Calculations on Co5Te6 (R-3) with DFT-PBEsol yield a density of states within about 0.4 eV of the Fermi level of 0.782 states/eV per atom, a shear modulus (Hill average) of 55.40 GPa, a Young's modulus (Hill average) of 143.2 GPa, an elastic constant C11 of 196.4 GPa, an elastic constant C12 of 81.95 GPa and an elastic constant C13 of 78.15 GPa.

With rev-vdW-DF2, we obtain for Hf4CuGa (P4/mcc) a density of states within about 0.4 eV of the Fermi level of 1.096 states/eV per atom.